Computed values

rVV10 run on Ge3ZnO4 in Pmm2 finished: formation energy per atom = -1.2 eV/atom